Calculated properties

The (11-20) surface plane of Na<sub>2</sub>TiTeO<sub>6</sub> in R-3 (5.4 Å film) was studied in r2SCAN meta-GGA, where its surface energy equals 0.9 J/m2. The (11-20) surface plane of CdZn<sub>2</sub>Se<sub>2</sub>Te in P3m1 (8.4 Å film) was studied in HISS+SOC, where its ionization energy equals 6.3 eV. A (101) slab of Rh-Sn compound RhSn<sub>2</sub> (about 11 Å thick, with Ga for the outermost Sn) was studied in DFT (PBEsol), where its density of states within about 0.2 eV of the Fermi level equals 0.535 states/eV per atom. The (110) surface plane of Ba-Au-Cu compound Ba<sub>2</sub>AuCu in Amm2 (9.7 Å film) was studied in r2SCAN meta-GGA, where its surface energy equals 0.5 J/m2. Within SevenNet-0 (machine-learned potential), Ba<sub>3</sub>Nb<sub>2</sub>CrO<sub>9</sub> (barium niobium chromium oxide) in P-3m1 is found to have a bulk modulus of 116 GPa. Within BEEF-vdW, Mn<sub>4</sub>Rh<sub>3</sub>AuSb<sub>4</sub> (manganese rhodium gold antimonide) in P-43m is found to have a volume of 20 Å³/atom. The (10-10) surface plane of Ba-Pt-Cu-Ga compound BaPt<sub>2</sub>CuGa<sub>4</sub> in R-3m (3.7 Å film) was studied in HSE06 hybrid DFT, where its density of states within about 0.2 eV of the Fermi level equals 0.468 states/eV per atom. Within DFT-LDA, ordered Zr<sub>0.5</sub>Ti<sub>0.5</sub>SSe in P2/m is found to have a volume of 21 Å³/atom. Mg12Zn2In3Ga in P-6 was studied in HSE06 hybrid DFT, where its energy of formation equals -0.1 eV/atom. Within r2SCAN meta-GGA, a Bi<sub>Sb</sub> center in La<sub>4</sub>SbSe<sub>3</sub> in I4/mmm (1 in 5) is found to have a lattice constant a of 6.245 Å, a lattice constant c of 12.46 Å, a mean distance from the doped site to its 6 nearest neighbours of 3.178 Å and a change in volume per atom of 0.316 %. Within r2SCAN meta-GGA, Rb5AgAs2 in R-3m is found to have a volume of 36 Å³/atom. Within r2SCAN meta-GGA, the (11-20) surface of MgYAlGe2 in P3m1 (6.4 Å film) is found to have an electron affinity of 4.2 eV. A 2D slab of TaMoReS<sub>6</sub> (tantalum molybdenum rhenium sulfide) was studied in DFT-LDA, where its electron affinity equals 4.8 eV. Within r2SCAN+D3(BJ), a neutral Hf<sub>Ti</sub> center in Hf<sub>2</sub>TiTe<sub>6</sub> (hafnium titanium telluride) in R-3 (36-atom cell) is found to have a mean outward shift of the defect site's first shell of neighbours of 0.071 Å and a largest shift of a host atom of 0.072 Å. Within BEEF-vdW, an As<sub>Bi</sub> center in Zr-Cu-Bi compound Zr<sub>6</sub>CuBi<sub>2</sub> in P31m (1 in 6) (remark: doubtful: it includes the strain energy of another functional's geometry) is found to have a substitution energy of -1.4 eV. Within DFT (PBEsol), the (010) surface plane of Ni<sub>5</sub>Si (nickel silicide) in Pmmn (10.9 Å film) is found to have a net moment of 0.2 μB/atom. Within DFT (PBEsol), a Pb<sub>Ga</sub> center in ordered Ga<sub>0.2</sub>Al<sub>0.8</sub>N in I4/m (1 in 4) (remark: doubtful) is found to have a net spin moment of the cell of 0.480 μB and a largest spin moment on one atom of 0.133 μB. Within DFT (PBEsol), Y2Pt4NiAl3 in P-4m2 is found to have a density of states within about 0.4 eV of the Fermi level of 0.566 states/eV per atom. Ta<sub>5</sub>MoC<sub>5</sub> (tantalum molybdenum carbide) in P1 was studied in r2SCAN+rVV10, where its volume equals 12 Å³/atom. Within r2SCAN+D3(BJ), Ga substituting for Sn in Cd2SnSiO6 in R3 (1 in 4) is found to have a net spin moment of the cell of 1 μB and a largest spin moment on one atom of 0.109 μB. Within r2SCAN meta-GGA, a Pt<sub>Ge</sub> center in 2H-germanium (1 in 36) is found to have a substitution energy of 0.3 eV. Within DFT (PBEsol), NaCaTa2N4 in P2/m is found to have a density of states within about 0.4 eV of the Fermi level of 0.242 states/eV per atom and an energy of mixing from CaTaN2 and NaTaN2 in the R-3m structure of -7.729 meV/atom. Within MACE-MPA-0 (machine-learned potential), a neutral Bi<sub>Ca</sub> center (site 2 of 2) in Ca-Au-Bi compound Ca<sub>8</sub>AuBi<sub>5</sub> in I-4 (28-atom cell, from the pure elements) is found to have a defect formation energy of 1.7 eV. Within r2SCAN meta-GGA, the Ba-Mg compound Ba<sub>8</sub>Mg in I4/mmm is found to have a volume of 59 Å³/atom. Within HSE06 hybrid DFT, the (001) surface plane of Ti<sub>2</sub>V<sub>3</sub>C<sub>4</sub> (titanium vanadium carbide) in C2/m (6.3 Å film) is found to have a work function of 3.1 eV. Within BLYP, the (110) surface of MnFeCoPd in P4mm (7.7 Å film) (remark: doubtful: it includes the strain energy of another functional's geometry) is found to have a surface energy of 1.3 J/m2. Within r2SCAN+SOC, a Be<sub>Au</sub> center in body-centered cubic gold (1 in 32) is found to have a substitution energy of 0.3 eV. Within mBEEF, La<sub>2</sub>Mn<sub>3</sub>RhP<sub>4</sub> (lanthanum manganese rhodium phosphide) in P-4m2 is found to have a density of states within about 0.4 eV of the Fermi level of 0.760 states/eV per atom. The (110) surface plane of Nb-Ir-Ga compound NbIr<sub>5</sub>Ga<sub>4</sub> in P4/mmm (8.3 Å film) was studied in r2SCAN meta-GGA, where its work function equals 4.9 eV. An In<sub>Tl</sub> center in TlSbP<sub>2</sub>S<sub>6</sub> in P2<sub>1</sub> (1 in 4) was studied in AM05 (remark: doubtful: it includes the strain energy of another functional's geometry), where its substitution energy equals 0.4 eV. RbLi2InCl6 in R-3 was studied in DFT (PBEsol), where its calculated widest gap near the Fermi level equals 3.957 eV and its calculated gap between filled and empty levels equals 3.957 eV. The (101) surface of Y3CuZn2 in P4/mmm (6.6 Å film) was studied in PET-OMAD-S (machine-learned potential), where its surface energy equals 1.2 J/m2.